Computed values

SrY5P2S4 (P63/mmc) by DFT-r2SCAN → V/N 22.6 Å^3/atom